Calculated properties

Task: estimate the DFT-PBEsol result for Y3Ag2Ir (P-3m1).
Answer: average DOS within approximately ±0.4 eV of the Fermi level 0.640 states/eV per atom, Voigt–Reuss–Hill shear modulus 36.14 GPa, Young's modulus (Voigt–Reuss–Hill average) 96.35 GPa, highest zone-center phonon frequency of the computed cell 172.7 cm⁻¹, energy of mixing ΔE_mix (reference states: YIr and YAg, both in space group Pm-3m) -32.50 meV atom⁻¹ and ν (Hill average) 0.333